Simulation summary

With r²SCAN+rVV10, we obtain for Mg(BF4)2 in C2/c an electrons per atom (filled shells, B 2p) of 0.8, a band centre from the valence band top (filled shells, B 2p) of -4.29 eV, an electrons per atom (filled shells, F 2p) of 5.6 and a band centre from the valence band top (filled shells, F 2p) of -2.09 eV.

With DFT-r2SCAN, we obtain for YAB (YAl3(BO3)4) an electrons per atom (filled shells, O 2p) of 5.0 and a band centre from the valence band top (filled shells, O 2p) of -2.98 eV.

With DFT-r2SCAN, we obtain for CoRu5Ga6 intermetallic in Immm an electrons per atom (filled shells, Ga 4p) of 2.0 and a band centre from the Fermi level (filled shells, Ga 4p) of -4.05 eV.

Calculations on cesium potassium americium chloride (Cs2KAmCl6) in Fm-3m with r²SCAN+rVV10 yield an electrons per atom (filled shells, Cs 5p) of 6.0, a band centre from the valence band top (filled shells, Cs 5p) of -7.89 eV, an electrons per atom (filled shells, K 3p) of 6.0, a band centre from the valence band top (filled shells, K 3p) of -12.31 eV, an electrons per atom (filled shells, Am 6d) of 1.9 and an electrons per atom (filled shells, Am 5f) of 6.3.

With DFT-r2SCAN, we obtain for rubidium praseodymium oxide (Rb3PrO3) in Imma an electrons per atom (filled shells, Rb 4p) of 5.9, a band centre from the valence band top (filled shells, Rb 4p) of -10.84 eV, an electrons per atom (filled shells, Pr 5d) of 1.5, a band centre from the valence band top (filled shells, Pr 5d) of -1.41 eV, an electrons per atom (filled shells, O 2p) of 5.1 and a band centre from the valence band top (filled shells, O 2p) of -0.97 eV.

Calculations on RbBaPTe4 in P21/m with r²SCAN+rVV10 yield an electrons per atom (filled shells, Te 5s) of 1.9, a band centre from the valence band top (filled shells, Te 5s) of -10.36 eV, an electrons per atom (filled shells, Te 5p) of 4.6 and a band centre from the valence band top (filled shells, Te 5p) of -1.84 eV.

Calculations on LiCm(CN2)2 in P21/m with DFT-r2SCAN yield an electrons per atom (filled shells, N 2p) of 3.9 and a band centre from the valence band top (filled shells, N 2p) of -3.33 eV.

With r²SCAN+rVV10, we obtain for C30H32N2O2S2Si2 in P-1 an electrons per atom (filled shells, N 2p) of 3.5, a band centre from the valence band top (filled shells, N 2p) of -4.23 eV, an electrons per atom (filled shells, H 1s) of 0.6, a band centre from the valence band top (filled shells, H 1s) of -5.33 eV, an electrons per atom (filled shells, Si 3p) of 1.5 and a band centre from the valence band top (filled shells, Si 3p) of -3.88 eV.